Calculated properties

| crystal | space group | method | result |
|---|---|---|---|
| Al11ZnLaO19 | P63mc | DFT (r2SCAN) | magnitude of C_Q(Zn) 3.63 MHz; highest-frequency Zn NQR line 1.09 MHz |
| AgCu2CaAs2 | P-3m1 | DFT (r2SCAN) | ε_1 at 633 nm 6.4; imaginary permittivity ε″ at 633 nm 8.2 |
| manganese selenite (MnSeO3) | P21/c | r2SCAN+U | elastic tensor component C46 4.9 GPa |
| Rh3FeZr8 | C222 | DFT (r2SCAN) | minimum iron–rhodium bond distance d_min 2.77 Å; first-neighbor distance r(Rh–Rh) 2.77 Å; minimum zirconium–rhodium bond distance d_min 2.79 Å; minimum zirconium–iron bond distance d_min 2.80 Å |
| PuLuRa2O6 | Fm-3m | r2SCAN+U | Pu-site μ_spin magnitude (incl. SOC) 2.59 μB |
| Ti4CuO2 | Cmcm | DFT (r2SCAN) | magnitude of C_Q(O) 1.05 MHz; highest-frequency O NQR line 0.307 MHz |
| Ag5Zr | C2/m | DFT (r2SCAN) | B_0 106 GPa |
| C12H12Cl2N2O3 | P-1 | r2SCAN+rVV10 | Bader partial charge averaged over C sites 0.35 e; Bader partial charge averaged over H sites 0.11 e; Bader partial charge averaged over O sites -1.18 e; Bader partial charge averaged over N sites -0.70 e; Bader partial charge averaged over Cl sites -0.27 e |